DFT results

RPBE//rev-vdW-DF2 run on bond-breaking step N2O* → NO* + nitrogen adatom on molybdenum (110) with a preadsorbed CO density of 10.7 nm⁻², in-plane cell area 1.12 nm² (remark: the barrier may be too high, as the path starts above the reactants' lowest state) finished: E_a of the reverse step, with the products adsorbed apart as the reference = 1.49 eV